Calculated properties

At the vdW-DF-cx level, cadmium at the zinc position (Cd_Zn) (next to 2 Br and 2 Cl) in ordered ZnCl₁.₅Br₀.₅ (space group No. 25) (1/8 substitution) shows a substitutional energy of 0.32 eV.
At the r²SCAN level, ruthenium at the rhodium position (Ru_Rh) in Sr₅RhAg₂ (space group No. 2) (1/4 substitution) shows a DOS near E_F (about ±0.4 eV) of 0.628 states/eV per atom.
At the r²SCAN level, TbRuGa₃ (space group No. 221) shows a DOS near E_F (about ±0.4 eV) of 0.459 states/eV per atom, a spin polarization near E_F of -22.39 % and a highest spin magnetic moment among all atomic sites of 5.868 μB.
At the HSE06 level, the (11-20) surface of CdCo2F6 (space group P-31m) (10.3 Å film) shows a surface formation energy of 0.53 J/m^2.
According to rVV10, a sheet of MgMn2O8 (space group P-3m1) (3 layers) has a VBM depth below vacuum of 8.49 eV.
According to PBEsol, a neutral vacancy on the cobalt sublattice (V_Co) (site 2 of 3) in Co₆AlGe (space group No. 123) (pure-element reservoirs, 32-atom supercell) has an energy of formation of 1.35 eV.
According to r²SCAN, molybdenum at the aluminum position (Mo_Al) in AlSb (space group No. 216) (1/16 substitution) has a total spin moment m_s of the cell of 1 μB and a highest spin magnetic moment among all atomic sites of 0.916 μB.
At the PBEsol0 level, selenium at the zinc position (Se_Zn) (site 3 of 3) in alpha-Zn₃P₂ (space group No. 137) (1/24 substitution) shows a computed largest E_g near the Fermi energy of 1.784 eV and a computed HOMO-LUMO gap of 1.784 eV. When undoped Zn3P2 (P42/nmc) is measured, the band gap is 1.5 eV.
At the HSE06 level, TaNbMo2Co10Al2 (space group Imm2) shows a cell volume per atom of 11.8 A^3/atom.
At the HSE06+D3 level, neutral selenium on the tin site (Se_Sn) (site 3 of 3) in ZrSn₃S₅Se₃ (space group No. 156) (36 atoms/cell) shows an average outward displacement of the defect's nearest neighbors of -0.011 angstrom and a maximum host-atom displacement of 0.139 angstrom.
According to GFN1-xTB (tight binding), C (space group Fd-3m) has a longitudinal sound velocity v_l (polycrystalline) of 18.36 km/s, a polycrystalline shear wave velocity of 11.91 km/s and a Debye temperature derived from elastic moduli of 2195 K. Experimentally, it has a longitudinal speed of sound of 18000 m/s (diamond), a transverse speed of sound of 12.304 km/s (cubic, 0 K) and a Debye temperature of 1860 K (diamond, 3-layer polytype, calorimetric, fitted where Cm = half of 3R).
At the r²SCAN level, an Y₅PdIn₄(101) slab (space group No. 123) (10.3-Å-thick slab) shows a DOS near E_F (about ±0.2 eV) of 0.800 states/eV per atom.